First-principles data

Q: What does r²SCAN+rVV10 give for ordered NiSe0.5S0.5 (space group P21/m)?
A: The E_f is -0.4 eV atom⁻¹.

Q: What does r²SCAN give for MgHg2CoTe4 (space group I-42m)?
A: The E_f is -0.3 eV atom⁻¹.

Q: What does r²SCAN+rVV10 give for Li24Zr6O19(O2)5 (space group Cm)?
A: The E_f is -2.4 eV atom⁻¹.

Task: estimate the r²SCAN result for SrBS3 (space group P-1) (no spin).
Answer: E_f -1.2 eV atom⁻¹

Task: estimate the r²SCAN result for ordered Sc0.8Al0.2N (space group P63/mmc).
Answer: E_f -1.9 eV atom⁻¹

Task: estimate the r²SCAN+rVV10 result for Ge2Si3Se5 (space group C2).
Answer: E_f -0.3 eV atom⁻¹

Task: estimate the r²SCAN result for Co2PdIn2 (space group I4/mmm).
Answer: E_f 0.0 eV atom⁻¹

Task: estimate the r²SCAN+rVV10 result for ScMoSbO6 (space group Cmmm).
Answer: E_f -2.4 eV atom⁻¹

Task: estimate the r²SCAN result for Al3TcO6 (space group P2/c).
Answer: E_f -2.8 eV atom⁻¹

Q: What does r²SCAN give for YB (space group Cmcm)?
A: The E_f is -0.5 eV atom⁻¹.

Task: estimate the r²SCAN+rVV10 result for Zr2AlSb2 (space group Cmce).
Answer: E_f -0.6 eV atom⁻¹

Q: What does r²SCAN give for Zr2IrSn (space group P21/m)?
A: The E_f is -0.8 eV atom⁻¹.

Task: estimate the r²SCAN result for Au2SbI (space group C2/m).
Answer: E_f -0.1 eV atom⁻¹

Task: estimate the r²SCAN result for In4B (space group P2/m).
Answer: E_f 0.1 eV atom⁻¹

Task: estimate the r²SCAN result for SrCa2BiN3 (space group Imm2).
Answer: E_f -0.8 eV atom⁻¹

Task: estimate the r²SCAN+U result for NiSc2O5 (space group C2/m).
Answer: E_f -2.5 eV atom⁻¹

Task: estimate the r²SCAN result for Ga2AlB3 (space group P21/m).
Answer: E_f 0.1 eV atom⁻¹

Task: estimate the r²SCAN result for CaSn(CO3)2 (space group P21/c).
Answer: E_f -1.9 eV atom⁻¹

Q: What does r²SCAN give for ThFeCH (space group P42/mmc)?
A: The E_f is -0.3 eV atom⁻¹.

Q: What does r²SCAN give for V2AuGe (space group P1)?
A: The E_f is -0.3 eV atom⁻¹.

Q: What does r²SCAN+U give for CoMn2WO6 (space group R3)?
A: The E_f is -2.0 eV atom⁻¹.

Q: What does r²SCAN+rVV10 give for MgPo (space group Fm-3m)?
A: The E_f is -0.7 eV atom⁻¹.

Experimentally, KCuCl3 (P21/c) has a formation enthalpy of -667 kJ/mol (single crystal, 298.15 K).
Task: estimate the r²SCAN+U result for potassium copper trichloride (space group Cmcm).
Answer: E_f -1.3 eV atom⁻¹

Q: What does r²SCAN give for SrMn2Co2Al2Si2 (space group P4mm)?
A: The E_f is -0.4 eV atom⁻¹.

Q: What does r²SCAN+rVV10 give for Be4SnS4 (space group P-3m1)?
A: The E_f is -0.9 eV atom⁻¹.

Task: estimate the r²SCAN result for Li2Ba2B15 (space group P4/mmm).
Answer: E_f -0.4 eV atom⁻¹

Q: What does r²SCAN+U give for Mg3V2O5 (space group R-3m)?
A: The E_f is -2.7 eV atom⁻¹.

Q: What does optB86b-vdW give for AuSe3 (space group P-1)?
A: The E_f is 0.0 eV atom⁻¹.

Q: What does r²SCAN give for InGa2Ge3 (space group Imm2)?
A: The E_f is 0.1 eV atom⁻¹.

Q: What does r²SCAN give for In2SiO3 (space group Cmc21)?
A: The E_f is -2.0 eV atom⁻¹.

Task: estimate the r²SCAN+rVV10 result for CoAlCrBSe6 (space group P-1).
Answer: E_f -0.5 eV atom⁻¹

Q: What does r²SCAN give for WGa (space group Fd-3m)?
A: The E_f is 0.4 eV atom⁻¹.